Computed values

r2SCAN+rVV10 on rev-vdW-DF2 geometries predicts that an ordered monolayer of the thiol C10H5F17S (R-SH → RS* + H*, R = 1H,1H,2H,2H-perfluorodecyl, H* on a surface anion) on uncovered (110) surface of SnO<sub>2</sub> with the rutile structure (2.33 molecules per square nanometre, with 1 in the computational cell) (remark: this kind of calculation missed its lab check; sensitive to the slab's thickness; such changes were mostly too negative) has a change in work function after coating, taken as the vacuum-level step with band bending neglected of -0.03 eV. optB88-vdW on rev-vdW-DF2 geometries predicts that an ordered monolayer of the amine C12H27N (R-NH2 → RNH2*, R = dodecyl) on bare Ir(111) (5.24 molecules per nm², 1 per cell) (remark: not checked against measurements; a thicker slab probably binds a little more strongly) has a reaction energy per molecule relative to the uncoated surface and gas-phase molecules (negative = favorable) of -2.25 eV. PBEsol on HSE06 geometries gives Ga on As's site next to Ga on As's site in zinc-blende GaAs in F-43m (charge 0, spin 1, about Cs symmetry, nucleus: As with 4 Ga at 2.45 to 2.48 Å, 3.92 Å from the atom with the most spin, mean of 2 alike) (remark: the ground state is unsure; not a gapped ground state in this method; the isotropic part lacks core polarization; in a test radical the isotropic part was over 25% off the all-electron value) an A<sub>iso</sub>(⁷⁵As) of 16.3 MHz and a ⁷⁵As anisotropic HFCC (A∥ − A<sub>iso</sub>)/2 of 6.58 MHz. HSE gives Si on Hf's site next to Zr on Hf's site in HfO2 in Pca21 (charge +1, spin 1/2, about C1 symmetry, nucleus: Hf with 7 O at 2.01 to 2.48 Å, 2.48 Å from the atom with the most spin) (remark: the electron may be partly the host's own; the isotropic part lacks core polarization) a ¹⁷⁷Hf A-tensor eigenvalue of smallest magnitude of -3.79 MHz, an intermediate-magnitude principal value of the ¹⁷⁷Hf hyperfine tensor of -4.09 MHz and a largest-magnitude principal value of the ¹⁷⁷Hf hyperfine tensor of -4.22 MHz. r2SCAN ΔSCF gives platinum at a substitutional site complexed with a lithium interstitial (Pt<sub>Si</sub>–Li<sub>i</sub>) in elemental silicon (charge +1, atom: Si with 1 Pt at 2.36 Å, 3 Si at 2.38 Å and 1 Li at 2.68 Å, 2.4 Å from the defect) (remark: such values missed their lab check; the ground state's spin is unsure; one k-point can split like atoms by about 0.3 eV; the frozen core may make Si's shifts 10 to 20% too large) an initial-state contribution to the Si 2p core-level shift relative to the perfect crystal of 0.65 eV. r²SCAN predicts that diffusion of the Ni self-interstitial along the coincidence interface of NiAl(110) with Ta-terminated WC-type TaN(0001) (surface cell ratio 13:20, misorientation 16.1°, ε1 = 1.5% and ε2 = -0.6% in TaN) (remark: this method missed its lab check; an idealized interface) has a segregation energy referenced to the identical defect in bulk NiAl (negative values favor segregation) of -2.70 eV. HSE06 ΔSCF on r2SCAN+rVV10 geometries predicts that a Ta atom (in C12H29N3Ta; bonded to 3 N, and to 2 O of the surface) of the adsorbed product of the step O-H* + Ta(NtBu)(NEt2)3 → O-Ta(NtBu)(NEt2)2* + HNEt2 on Ta<sub>2</sub>O<sub>5</sub> (amorphous, 4.7 surface OH per nm²) (coverage = 0.79/nm2) (remark: its lab check passed, but had no case like this; one small patch, and a learned potential made the glass; the surface is metastable, as it has a lower form; its calibration, in a metal, may not carry over; the product may have lower forms; less sure for a transition metal in a compound) has a binding energy E<sub>b</sub> of the tantalum 4f7/2 level with respect to the vacuum level of the surface without adsorbates (calibrated to one measured line) of 28.24 eV. r2SCAN ΔSCF on r2SCAN+rVV10 geometries gives a C atom (bonded to 2 H, C and Ga, and to Zr of the surface) of intact adsorbed GaEt3 on bare m-ZrO<sub>2</sub>(-111) surface (coverage = 0.75/nm2) (remark: not checked against measurements) a core-level binding-energy shift of C 1s with respect to C bonded to 2 H, C and Ga in GaEt3 vapor of -0.91 eV, an initial-state C 1s core-level binding-energy shift relative to C bonded to 2 H, C and Ga in GaEt3(g) of 0.38 eV and a final-state (screening) part of the C 1s shift (relative to C bonded to 2 H, C and Ga in gaseous GaEt3) of -1.29 eV. optB88-vdW//rev-vdW-DF2 predicts that the elementary step NH<sub>3</sub>* → NH<sub>2</sub>* + H* on I-covered Mo(110) with 6.2 preadsorbed I atoms per nm² (periodic surface cell of 1.12 square nanometres) (remark: the same calculation in rev-vdW-DF2 missed its lab check on clean surfaces' barriers; any barrier to entering the layer is left out) has an E<sub>TS</sub> relative to the gas-phase reactant of 0.16 eV. RPBE gives B diffusion along the (21-31) twin boundary in hcp Ru (remark: the same calculation in r2SCAN missed its lab check) an activation energy Q for diffusion parallel to [-12-1-3], incl. any defect formation of 0.96 eV, an activation energy including any defect formation (in the plane, perpendicular to [-12-1-3]) of 2.12 eV, a minimum activation energy over directions, referenced to bulk diffusion of -0.71 eV and an activation energy in the easiest direction minus the bulk value, plus the segregation energy of -2.80 eV. transition-state theory on RPBE predicts that a single Cu adatom on Rh(111) with a quarter monolayer of O (remark: not checked against measurements; the added element's arrangement is assumed; the prefactor is assumed, and may be tenfold off) has a jump rate per path along the easiest diffusion direction at 25 °C of 620000 s⁻¹, a jump rate per path along the easiest diffusion direction at 100 °C of 2e+07 s⁻¹, a jump rate per path along the easiest diffusion direction at 250 °C of 1.1e+09 s⁻¹ and a jump rate per path along the easiest diffusion direction at 400 °C of 1.1e+10 s⁻¹. r2SCAN+rVV10//rev-vdW-DF2 gives the decomposition of chemisorbed or physisorbed SiCl<sub>2</sub>N(CH<sub>3</sub>)<sub>2</sub> to surface-bound SiClN(CH<sub>3</sub>)<sub>2</sub> and Cl on Co/Si-terminated CoSi<sub>2</sub>(110) (remark: not checked against measurements) a Δ<sub>r</sub>E for separately adsorbed species of 0.08 eV. ωB97M-V//ωB97X-D3(BJ) predicts that the gas-phase dissociation BMe2(CH2Ph) → BMe2 + CH2Ph (remark: not checked against measurements) has a 0 K bond dissociation energy of 3.97 eV. TASK on r2SCAN geometries gives InAlP<sub>2</sub> (P-4m2) doped with silicon to 3.4×10²⁰ cm⁻³ (3.12% of the indium sites) (atomically ordered alloy, neutral dopants on a regular lattice, r2SCAN cell of the dopant-free crystal, SOC off) (remark: the same calculation in HSE06 missed its lab check) a conductivity effective mass along c (pristine host, rigid-band model, same electron density) of 0.390 m0 and an optical effective mass perpendicular to the c axis (undoped host, rigid bands, same electron concentration) of 0.590 m0. rev-vdW-DF2 predicts that the reaction SiCl2* → SiCl* + Cl* on Si-terminated Mo3Si(110) precovered with 8.9 C per nm² (1.35 nm² cell) (remark: this method missed its lab check on clean surfaces' barriers; the surface itself rearranges; an adsorbed state may be short-lived; the saddle has no imaginary mode on a rigid slab; may include a further rebuilding of the surface) has an activation barrier relative to the adsorbed reactant of 0.52 eV. r²SCAN predicts that an O atom (bonded to 4 Zn; 2.96 Å from the defect) at an O vacancy holding one H (charge -1; as H on metal; the missing O was bonded to 2 Ga and 2 Zn; nearest metals Zn at 1.8 Å, Zn at 2.2 Å, Ga at 2.7 Å, Ga at 3.1 Å and Ga at 3.4 Å) in amorphous In-Ga-Zn-O (In:Ga:Zn = 1:3:6) (remark: such values missed their lab check; a learned potential made the glass; it may ionize in a larger cell; metals trap two of the electrons, and in HSE06 such forms are almost never as stable as charge +1; the sign means little, as η is near 1) has a ¹⁷O C_Q of -1.26 MHz and an electric field gradient asymmetry parameter of 0.94. r2SCAN+rVV10//rev-vdW-DF2 predicts that gaseous GaC8ClH19N in the saturated vapor over solid Ga2(NEt2)2(tBu)2Cl2 (crystalline molecular solid, P-1 symmetry, primitive-cell Z = 1) (remark: the same calculation in rev-vdW-DF2 missed its lab check on differences between like compounds; melting and decomposition are ignored; a very soft mode may overstate the entropy and pressure) has a vapour-phase mole fraction at the temperature where the vapour pressure reaches 1 Torr of 0.0017. r²SCAN predicts that a Zn atom (bonded to 5 O; 3.84 Å from the defect) at an O vacancy (charge 0; the missing O was bonded to 3 Ga; nearest metals Ga at 1.5 Å, Ga at 1.6 Å, Ga at 2.8 Å, Ga at 3.1 Å and Ga at 3.7 Å) in a-GaZnO (Ga:Zn = 5:1) (remark: such values missed their lab check; a learned potential made the glass) has a C_Q (e²qQ/h) of ⁶⁷Zn of -11.0 MHz and an electric field gradient asymmetry parameter of 0.58. r²SCAN gives cleavage on the (101) plane of TiAl in P4/mmm (L10 structure, cut between atomic planes 1.42 Å apart, with Ti and Al outermost on both sides) (remark: r2SCAN probably overstates the clean faces' magnetism) an unrelaxed separation energy at an opening displacement of 1.05 Å of 2.031 J m-2, an unrelaxed separation energy at an opening displacement of 1.4 Å of 2.684 J m-2, an unrelaxed separation energy at an opening displacement of 1.9 Å of 3.364 J m-2, an unrelaxed separation energy at an opening displacement of 2.6 Å of 3.902 J m-2, an unrelaxed separation energy at an opening displacement of 3.6 Å of 4.181 J m-2 and an unrelaxed cleavage energy at full separation of 4.286 J m-2. LC-ωPBE-D3(BJ)/SMD//B3LYP-D4 predicts that the cleavage of the Si–N bond by aqueous H<sub>2</sub>F<sub>3</sub>⁻ in the Si(CH<sub>3</sub>)<sub>2</sub>(NH<sub>2</sub>)-NHSiH<sub>3</sub> cluster model of SiCN (1 M etchant, 3 more waters treated explicitly, associative channel) (remark: this method missed its lab check; in ωB97M-V/SMD it lies below a neighboring minimum, so is no barrier from that side) has a ΔG‡ of TS4 (Si–N bond scission) measured from the separated reactants at 25 °C of -8.7 kJ/mol. r²SCAN gives an In atom (bonded to 6 O; 2.48 Å from the defect) at interstitial H (charge -1; as a hydroxyl; nearest metals In at 2.5 Å, In at 2.6 Å, Zn at 2.6 Å, Zn at 2.7 Å and Zn at 2.7 Å) in amorphous In-Ga-Zn-O (In:Ga:Zn = 3:1:2) (remark: not checked against measurements; a learned potential made the glass; metals trap two of the electrons, and in HSE06 such forms are almost never as stable as charge +1; includes a lasting rearrangement of the glass; without the cell's charged background, about 0.2 eV higher per unit of positive charge; with the core hole its sign may differ) a ΔE<sub>B</sub>(In 1s, initial state) with respect to the pristine-film In average of -0.01 eV and a ΔE<sub>B</sub>(In 1s, initial state) with respect to the same site in the defect-free cell of 0.42 eV. transition-state theory on RPBE//r2SCAN+rVV10 gives the reaction H* + H* → H2(g) (recombinative desorption) at two neighbouring rebonded atoms at a step's foot (Si-H and Ge-H) on otherwise Cl-covered Si(001)-2×1 with rebonded SB steps (4.73 nm² cell) (remark: r2SCAN+rVV10 missed its lab check on barriers) a log10 k (k in s⁻¹) at 400 °C of 1.5, a log10 k (k in s⁻¹) at 600 °C of 4.5, a log10 k (k in s⁻¹) at 800 °C of 6.4 and a log10 k (k in s⁻¹) at 1000 °C of 7.7. optB88-vdW//rev-vdW-DF2 predicts that the reaction ZrI4* + H* → ZrI3* + HI* on Al-terminated D023-ZrAl3(110) (remark: this method puts whole depositions too far uphill) has a Δ<sub>r</sub>E for separately adsorbed species of 1.97 eV. RPBE//rev-vdW-DF2 gives the elementary step SiH<sub>3</sub>SiH<sub>2</sub>SiH<sub>2</sub>(ad) → SiH<sub>2</sub>SiH<sub>2</sub>(ad) + SiH<sub>3</sub>(ad) on HfSi(210) terminated by Si atoms (axis order b < c < a) (remark: an adsorbate has partly split; no saddle was found on the path) an energy of the highest point on the proposed path relative to the adsorbed reactant of 0.47 eV. HSE predicts that interstitial-type O defect near the interface of an orthorhombic Hf<sub>0.5</sub>Zr<sub>0.5</sub>O<sub>2</sub>(100) layer on non-crystalline Al<sub>2</sub>O<sub>3</sub> (0.6 Å into the orthorhombic Hf0.5Zr0.5O2 from interface 1, bonded to 1 Hf + 1 O + 1 Zr at charge 0, bonded to 2 Al + 1 Hf + 1 Zr at charge -2, Fermi level at the VBM of orthorhombic Hf0.5Zr0.5O2, against O2 molecules) (remark: one site in one model; the defect moves or rebonds away from this site; not checked against measurements) has a formation energy, charge state -1 of 4.16 eV. scalar-relativistic PBE0 gives the Lu–Re pair (neutral atoms, isolated) (lowest state identified, spin-unrestricted SCF) (remark: unlike r2SCAN's) a twice the total spin projection (2S_z) at 0.45 Å of 4. r²SCAN gives interstitial P in Si2N2O in Cmc21 (in the lowest form on its migration path) (remark: not checked against measurements) a relaxation volume for q = +1, E<sub>F</sub> at the VBM of 5.8 Å3 and a charge-state +1 relaxation volume, Fermi level pinned to the conduction band edge of 16.4 Å3. PBEsol on r2SCAN geometries gives Al solute in rhodium monosilicide in Pnma (element-rich limits at μ<sub>i</sub> = μ<sub>i</sub>(pure element) or where a vacancy formation energy reaches zero, other compounds neglected) (remark: not checked against measurements) an equilibrium activation energy for diffusion by the interstitial mechanism, relative to its most stable site (Rh-rich limit) of 3.88 eV and an equilibrium activation energy for diffusion by the interstitial mechanism, relative to its most stable site (Si-rich limit) of 2.45 eV. PBEsol ΔSCF on r2SCAN+rVV10 geometries gives a C atom (bonded to 3 H and C; C-C 1.53 Å) of intact adsorbed Ru(EtCp)2 on pristine (0001) facet of β-phase Si<sub>3</sub>N<sub>4</sub> (coverage = 0.67/nm2) (remark: its lab check passed, but had no case like this; the surface is metastable, as it has a lower form; partly dissociated, with a bond stretched by over 18%) a binding energy E<sub>b</sub> of the carbon 1s level with respect to the vacuum level of the surface without adsorbates (calibrated to one measured line) of 290.46 eV. rev-vdW-DF2//r2SCAN+rVV10 gives the ligand transfer F* + Al(NMe2)3 → NMe2* + AlF(NMe2)2, which hands NMe2 to the added Al atom (originally bonded to 5 F) on α-AlF3(01-12) with one added AlF3 unit (1.92 nm² cell) (remark: not checked against measurements; the product has a lower form) a reaction energy from the strongest-bound state located to the separated products of 2.60 eV. PBE0-D3(BJ)/SMD//B3LYP-D4 predicts that the aqueous cleavage of the Si-O bond of Si(OH)3-OB(OH)3⁻ (a cluster model of borosilicate glass) by two HF (microsolvated by 3 additional H2O, c(preassociated etchant) = 1 mol/L, associative path) (remark: this method missed its lab check) has an effective activation Gibbs energy at 25 °C (maximum rise above the lowest preceding minimum, reactants included) of 68.2 kJ/mol and a lg(k/s⁻¹) per bond from Eyring theory at 25 °C and c(preassociated etchant) = 1 mol/L of 0.8. r2SCAN-D4/SMD//B3LYP-D4 predicts that HF-mediated Hf–O bond scission in the HfO<sub>2</sub> model cluster Hf(OH)<sub>3</sub>-OHf(OH)<sub>3</sub> in water (extra explicit H2O: 3, etchant: 1 mol/L, path: alternative to lowest found, mechanism: metal binds incoming group first) (remark: this method missed its lab check; the metal has fewer neighbors than in many solids, so may react far more easily than its film; the metal may hold too few waters; ωB97M-V's barriers on metals are below measured ones; forms with a further bridge, which can be much lower, were left out) has an effective activation Gibbs energy at 25 °C (maximum rise above the lowest preceding minimum, reactants included) of 50.5 kJ/mol.